| compound | space group | case | method | remark | result | expt. |
|---|---|---|---|---|---|---|
| orthorhombic PtCd4 | Ccce | - | GGA-PBEsol | - | mean atomic volume 23.2 Å^3/atom | - |
| rhombohedral Cr8AgO13 | R-3 | - | r²SCAN | - | total magnetic moment per atom 1.04 Bohr magnetons per atom | - |
| LaCu4Ni | Cmmm | -1% biaxial strain in the (001) plane | GGA-PBEsol | - | mean atomic volume 14.7 Å^3/atom | - |
| ScSbSe2Te | - | sheet | RPBE | doubtful | E_vac − E_VBM 6.02 eV | - |
| trigonal KTlI2 | P-3m1 | - | GW (G0W0 from PBE) | - | calculated Eg^dir 4.559 eV | - |
| orthorhombic Pb8SSe7 | Amm2 | -1% uniaxial strain along [100] | GFN1-xTB (tight binding) | - | mean atomic volume 25.7 Å^3/atom | - |
| TiAl | P-6m2 | -1% biaxial strain in the (0001) plane | GGA-PBEsol | - | unit-cell edge length a 2.816 Å; c 4.648 Å; density 3.894 g cm⁻³; ⟨dNN⟩ 2.816 Å; minimum first-shell coordination distance d_min of Al 2.816 Å; longest Al–neighbour distance in the first coordination sphere 2.836 Å | unstrained TiAl (P4/mmm): density = 3.9 g/cm³ |
| rhombohedral GaAlAsSb | R3m | +2.4% biaxial strain in the (0001) plane | PBE+D4 | - | mean atomic volume 27.0 Å^3/atom | - |
| tetragonal InAlBi2 | P-4m2 | +2.4% biaxial strain in the (001) plane | rSCAN | - | elastic strain energy 6.692 meV/atom; half-trace of the in-plane stress tensor (compression negative) 1.247 GPa | - |
| orthorhombic Mn2CoNi | Pmmm | +0.75% biaxial strain in the (100) plane | GGA-PBE | - | calculated band gap Eg 0.00 eV | - |
| trigonal MoRhCo2 | P3m1 | - | GGA-PBEsol | - | mean atomic volume 12.5 Å^3/atom | - |
| 2H-SiC | P63mc | - | PW91 | - | calculated band gap Eg 2.37 eV | band gap = 3.3 eV (2H, indirect) |
| PbMgSe2 | Cm | - | HSE06@PBE | - | calculated band gap Eg 1.03 eV | - |
| monoclinic GeSiO4 | P2_1 | on the lattice of SnSiO4 | r²SCAN0 | - | calculated band gap Eg 7.26 eV | - |
| NbWO5 | Amm2 | - | GGA-PBEsol | - | density of states N(E) averaged over approximately EF ± 0.2 eV 0.438 states/eV per atom | - |
| trigonal Sc2Ge2Se2S3 | P3m1 | +1% biaxial strain in the (0001) plane | r²SCAN+rVV10 | - | elastic strain energy 1.745 meV/atom; half-trace of the in-plane stress tensor (compression negative) 1.275 GPa | - |
| GeTiO4 | I41md | - | rSCAN | - | calculated Eg^dir 1.765 eV | - |
| tetragonal MgO | P4_2/mnm | on the lattice of ZnO | LDA | - | GH 36.76 GPa; Hill Young's modulus EH 100.5 GPa; elastic stiffness constant C11 137.1 GPa; elastic stiffness constant C12 112.1 GPa; elastic stiffness constant C13 110.1 GPa | unstrained MgO (Fm-3m): shear modulus = 128 GPa (recommended reference value G0, fully dense); unstrained MgO (NaCl type, Fm-3m): Young's modulus = 310 GPa (polycrystal) |
| orthorhombic TaNbO4 | Cmmm | at 12 GPa | SevenNet-0 (machine-learned potential) | - | mean atomic volume 11.6 Å^3/atom | - |
| rhombohedral ScBiO3 | R3c | - | GGA-PBE | - | lowest q = 0 optical phonon frequency ν_opt (minus sign if imaginary) 82.35 1/cm | - |
| spinel ZnIn2O4 | Fd-3m | +1.2% uniaxial strain along [001] | HSE06@PBE | - | calculated band gap Eg 2.60 eV | - |
| hexagonal Ge3Si | P6_3mc | - | GGA-PBEsol | - | mean atomic volume 22.1 Å^3/atom | - |
| trigonal HfGe2SiO8 | P3 | -1.2% biaxial strain in the (0001) plane | HSE06@PBE | - | calculated band gap Eg 5.48 eV | - |
| rhombohedral La2ScAlO6 | R-3 | +1% uniaxial strain along [1-100], other dimensions held | GGA-PBEsol | - | elastic strain energy 0.578 meV/atom; uniaxial tensile stress (negative in compression) 2.964 GPa | - |
| hexagonal Al2Nb | P6/mmm | - | GGA-PBE | - | calculated band gap Eg 0.00 eV | - |
| trigonal HfZr3Se8 | P-3m1 | +0.8% biaxial strain in the (0001) plane | GFN1-xTB (tight binding) | doubtful: it relaxed to a cell whose proportions differ from the given one's by over 8% | elastic strain energy 0.969 meV/atom; half-trace of the in-plane stress tensor (compression negative) 0.775 GPa | - |
| monoclinic Mg4Zn3O7 | Cm | -1.5% uniaxial strain along [001] | GGA-PBEsol | - | mean atomic volume 9.4 Å^3/atom | - |
| tetragonal Mg2CdZnS4 | P4mm | - | r²SCAN | - | CBM effective mass 0.34 mₑ | - |
| rhombohedral GaVCGe | R3m | - | PET-OMat-S (machine-learned potential) | without LO-TO splitting | highest Γ-point phonon frequency 750 1/cm | - |
| hexagonal CuTiN2 | P6_3/mmc | - | GGA-PBEsol | - | unit-cell edge length a 2.970 Å; c 9.860 Å; density 6.146 g cm⁻³; ⟨dNN⟩ 2.090 Å | - |
| Li2TaSbO6 | R3 | - | vdW-DF-C09 | - | CBM effective mass 0.70 mₑ | - |
| As2Se3 | - | two-dimensional crystal | HSE06@PBE | - | E_vac − E_VBM 5.58 eV | - |